DFT results

When B on N's site next to a vacancy of N in h-BN in P63/mmc (at the measured lattice, charge 0, spin 1/2, about Cs symmetry, nucleus: B with 2 N at 1.43 to 1.46 Å, 3.56 Å from the atom with the most spin) is calculated with HSE06 hybrid DFT (remark: in a test radical the isotropic part was over 25% off the all-electron value), the isotropic ¹¹B hyperfine coupling constant is -7.39 MHz and the axial part b of the boron-11 hyperfine tensor (where A∥ = a + 2b) is 1.15 MHz.

We ran r2SCAN on r2SCAN+rVV10 geometries on a surface In atom (bonded to 5 O, and to F of the adsorbate; 0.9 Å below the adsorbate-free surface's top heavy atom) beside reacted WF6 (split into F5W (on In and O) and F (on In)) on uncovered (111) face of In2O3 in its bixbyite form (coverage 0.56 per nm²) (remark: other products may be lower) and found that its Q_Bader of In (ground state) is 1.95 e and its Bader atomic charge q(In) in the core-hole final state, hole charge counted is 2.40 e.

We ran HSE06 hybrid DFT on a fluorine substitutional on oxygen complexed with a zinc substitutional on aluminum in sapphire (aluminium oxide) (charge +1, spin 1/2, about C1 symmetry, nucleus: O with 3 Al at 1.88 to 1.89 Å and 1 Zn at 2.17 Å, 2.57 Å from the atom with the most spin) and found that its ¹⁷O hyperfine coupling (A_xx + A_yy + A_zz)/3 is -10.3 MHz, its axial component of the ¹⁷O hyperfine tensor, (A∥ − A_iso)/2 is -9.08 MHz, its eQV_zz/h at the ¹⁷O nucleus is 2.92 MHz, its η_EFG is 0.16, its integrated spin magnetization in the atom's Voronoi volume is 0.051 electrons and its s-orbital spin population in the atom's PAW sphere is 0.002 electrons.

When a two-layer MoSSe stack with atomic planes Se, Mo, S, S, Mo, Se from bottom to top, under interlayer sliding from AbA BcB into AbA CaC stacking (at -4% biaxial strain, sites lettered from the bottom, anions in capitals) is calculated with HSE06-D3(BJ) on r2SCAN+rVV10 geometries (remark: not checked against measurements), the change in the vacuum-to-vacuum electric potential difference, top minus bottom is 99.4 mV and the switchable 2D polarization (half the absolute change in out-of-plane dipole moment per unit area) is 0.440 pC/m.

When a palladium substitutional on gallium in zinc-blende gallium(III) phosphide (in its lowest form at each charge) is calculated with r2SCAN meta-GGA (remark: the spin is unsure; not checked against measurements), the triply degenerate eigenvalue of the elastic dipole tensor (q = 0, > 0 for dilatation of the crystal) is -0.3 eV.

When a Br atom (in Br2HHfO; bonded to Hf, and to Hf of the surface) of the adsorbed product of the step O-HfBr3* + H2O → O-HfBr2(OH)* + HBr (earlier: HfBr4 binds at O-H and loses Br as HBr) on surface-hydroxylated m-HfO2(-111) (2.3 OH_t and 2.3 OH_br per nm²) (coverage 0.76 per nm²) is calculated with HSE06 ΔSCF on r2SCAN+rVV10 geometries (remark: not checked against measurements; the product may have lower forms), the Br 3d5/2 BE shift (reference: Br attached to Hf in HfBr4 vapor) is -2.28 eV.

We ran r2SCAN meta-GGA on a free-standing 0.81 nm diameter [2-1-10] nanowire of trigonal ditantalum nitride in P-3m1, no. 164 (12 atoms per repeat, as Ta8N4) (remark: not checked against measurements; magnetic here, unlike the bulk, perhaps spuriously) and found that its excess energy with respect to bulk at 0 K is 1.203 eV/atom and its excess energy normalized by the nominal surface area at 0 K is 2.94 J/m2.

We ran rev-vdW-DF2//r2SCAN+rVV10 on the ligand transfer F* + In(CH3)3 → CH3* + InF(CH3)2, which hands CH3 to a top Zr atom (originally bonded to 6 F) on (100) face of β-ZrF4 (1.54 nm² cell) (remark: r2SCAN+rVV10 missed its lab check on barriers; a lower path may exist; a more strongly bound state lies off this path) and found that its overall energy barrier, desorption included (largest energy rise from any state to any later state) is 1.91 eV.

We ran rev-vdW-DF2 on SiHCl3* → SiHCl2* + Cl* on Br-precovered, Si-terminated tetragonal WSi2(112) (6.4 Br/nm²) (1.24 nm² cell) (remark: the layer has a lower arrangement that the search missed; the barrier may be too high, as the path starts above the reactants' lowest state; the surface itself rearranges; the layer rearranges into a higher form than its reference, and a lower one may exist) and found that its TS Cl···Si distance (bond cleavage) is 2.49 Å, its TS imaginary mode frequency with a frozen slab (absolute value) is 134 cm-1, its net charge on the adsorbate at the saddle point (Bader partitioning) is -0.46 e and its zero-point energy correction to the forward activation energy is -0.04 eV.

When a carbon substitutional on oxygen complexed with a fluorine substitutional on oxygen in monoclinic zirconium oxide in P21/c, no. 14 (charge 0, spin 1/2, on the O site with 4 Zr at a mean 2.21 Å and the O site with 3 Zr at a mean 2.09 Å, about C1 symmetry) is calculated with HSE06 hybrid DFT (remark: this charge is never the stable one), the total net spin on carbon atoms is 0.68 electrons, the total net spin on fluorine atoms is 0.00 electrons, the total net spin on oxygen atoms is 0.17 electrons and the total net spin on zirconium atoms is 0.14 electrons.

When the band of the symmetric C-H stretch of CH2 bonded to C and Si (one mode per cell) at the reacting site before the step O-H* + O-Si(nPr)Cl2* → (O)2Si(nPr)Cl* + HCl (earlier: Si(nPr)Cl3 binds at O-H and loses Cl as HCl) on amorphous SiO2 with a surface OH density of 4.1 nm⁻² (1.5 nm² cell) is calculated with DFT (PBEsol) (remark: not checked against measurements; one small patch, and a learned potential made the glass; rough, from few k-points), the IR intensity per cell summed over both in-plane directions is 4.8 km/mol.

We ran PBEsol ΔSCF on r2SCAN+rVV10 geometries on a C atom (in C5H3F6O2; bonded to H, O and 2 C) of reacted hexafluoroacetylacetone (enol) (turned into C5H3F6O2 (with H from the slab, on Si)) on Si(110) slab with every first-layer Si singly terminated by H (coverage 0.80 per nm²) (remark: not checked against measurements; other products may be lower) and found that its C 1s binding energy shift relative to C bonded to O and 2 C in gas-phase Hhfac (heavy-atom neighbors at 1.23, 1.43 and 1.54 Å) is -2.41 eV.

When an O atom (bonded to 2 In and 2 Zn at 1.97 to 2.16 Å) in amorphous ternary oxide containing indium and zinc in a mole ratio of 5 to 1 (defect-free, quenched sample 4) is calculated with HSE06 on r2SCAN geometries (remark: such values missed their lab check; a learned potential made the glass), the ¹⁷O quadrupole coupling constant (C_Q) is -1.51 MHz.

When Al on Ga's site next to Ti on Ga's site in β-Ga2O3 in C2/m (charge 0, spin 1/2, on the Ga site with 6 O at a mean 2.00 Å and the Ga site with 6 O at a mean 2.00 Å, about C1 symmetry, nucleus: O with 2 Ga at 1.82 to 1.93 Å and 1 Ti at 2.01 Å, 2.01 Å from the atom with the most spin) is calculated with HSE06 hybrid DFT, the ¹⁷O hyperfine coupling (A_xx + A_yy + A_zz)/3 is 5.24 MHz, the axial component of the ¹⁷O hyperfine tensor, (A∥ − A_iso)/2 is -2.17 MHz, the integrated spin magnetization in the atom's Voronoi volume is 0.019 electrons, the s-orbital spin population in the atom's PAW sphere is -0.001 electrons and the local p-channel spin population (PAW-sphere projection) is -0.003 electrons.

When a Ga atom (bonded to 4 O; 3.93 Å from the defect) at interstitial H (charge +1; as a hydroxyl; nearest metals Ga at 2.4 Å, Ga at 2.4 Å, Zn at 2.4 Å, Ga at 2.8 Å and Zn at 3.1 Å) in amorphous InGaZnO_x (In/Ga/Zn molar ratio 1/4/1) is calculated with HSE06 on r2SCAN geometries (remark: such values missed their lab check; a learned potential made the glass), the gallium-71 quadrupolar coupling C_Q is 16.3 MHz.

When vacancy-assisted diffusion of substitutional selenium on arsenic sites in zinc-blende gallium(III) arsenide in F-43m, no. 216 (path: the lowest for long-range travel, charge +2) is calculated with HSE06 hybrid DFT (remark: the pair may not be bound; a rival form or path lies close; the same calculation in r2SCAN missed its lab check), the lowest principal value of the migration dipole tensor, P_saddle − ⟨P_ground⟩ with the ground state averaged over its orientations (positive when it dilates the lattice) is -3.2 eV, the ΔP_2 (ΔP_1 ≤ ΔP_2 ≤ ΔP_3), principal values of the saddle-point elastic dipole minus the orientation-averaged ground-state dipole, positive = expansive is 0.6 eV and the ΔP_max, largest principal elastic dipole of the transition state after subtracting the orientation-averaged ground-state dipole (positive for dilatation of the crystal) is 14.8 eV.

We ran PBE0-D3(BJ)//ωB97X-D3(BJ) on an intermediate complex in the gas-phase protolytic reaction between W(OH)3Br2 and H2O forming W(OH)4Br and HBr (doublet, whose only reacting bonds are the old H-O and the new W-O) (remark: not checked against measurements; strong spin-orbit coupling is left out) and found that its enthalpy relative to the separated reactants at 298 K is -23.6 kJ mol⁻¹.

We ran ωB97X-D3(BJ) on the reactant complex of the gas-phase protolysis Rh(cod)Cp + HBr → Rh(cod)Br + CpH (singlet; cod: 1,5-cyclooctadiene) and found that its H–C separation for the bond created by the reaction is 2.63 Å and its Mayer bond order of the H–C bond formed in the reaction is 0.00.

When Cl loss from adsorbed ScCl3 to give ScCl2* and Cl* on the Al/Sc termination of Al3Sc(111) after preadsorption of 8.6 CH3/nm² (1.16 nm² cell) is calculated with r2SCAN+rVV10//rev-vdW-DF2 (remark: the same calculation in rev-vdW-DF2 missed its lab check on clean surfaces' barriers; only an estimate, as no saddle converged; it binds differently on the clean surface), the change in transition-state energy from the clean surface, with both energies relative to the gas is 2.58 eV.

When the reaction Al(hfac)Cl* → Al(hfac)* + Cl* on Al/Cu-terminated η2-CuAl(001) (axes b < c < a) (hfac: hexafluoroacetylacetonate) is calculated with rev-vdW-DF2, the TS Al···Cl distance (bond cleavage) is 3.28 Å, the TS imaginary mode frequency with a frozen slab (absolute value) is 20 cm-1, the net charge on the adsorbate at the saddle point (Bader partitioning) is -2.19 e and the zero-point energy correction to the forward activation energy is -0.03 eV.

When Al(N(CH3)2)3 adsorbed on Al-terminated NiAl(100) is calculated with rev-vdW-DF2 (remark: this method missed its lab check on binding energies), the harmonic ΔG_ads at 200 °C, 10 Pa is -1.89 eV, the harmonic ΔG_ads at 300 °C, 10 Pa is -1.59 eV and the harmonic ΔG_ads at 400 °C, 10 Pa is -1.28 eV.

When the aqueous equilibrium [Pb(C6H6O7)(H2O)5] ⇌ [Pb(C6H5O7)(H2O)2]⁻ + 3 H2O + H⁺ (ligand, in any protonation state: citrate) is calculated with r2SCAN-D4/SMD//B3LYP-D4 with no outer waters and a literature proton hydration energy (remark: the same calculation in ωB97M-V/SMD missed its lab check; the method's mean absolute error on like measurements is 4.0 log units), the pKa value at 25 °C is 1.4.

When the reaction Mo(CH2CHCH2)Cp(CO)2* + O* → Mo(cyclo[CCHCHCHCH])(CH2CHCH2)(CO)2* + OH* on Mo(321) precovered with 10.8 O per nm² (1.67 nm² cell) is calculated with r2SCAN+rVV10//rev-vdW-DF2 (remark: the same calculation in rev-vdW-DF2 missed its lab check on clean surfaces' barriers; it binds differently on the clean surface; the clean surface's cell may differ in width), the change in transition-state energy from the clean surface, with both energies relative to the gas is 4.56 eV.

When TaSi2 in P6222 (C40 structure, in tension along [10-10], other stresses relaxed) is calculated with r2SCAN meta-GGA, the σ_true (tension, ε = 1%) is 3.41 GPa, the σ_true (tension, ε = 2.5%) is 8.00 GPa, the σ_true (tension, ε = 5%) is 14.3 GPa, the σ_true (tension, ε = 7.5%) is 19.1 GPa, the σ_true (tension, ε = 10%) is 22.5 GPa and the σ_true (tension, ε = 12.5%) is 24.7 GPa.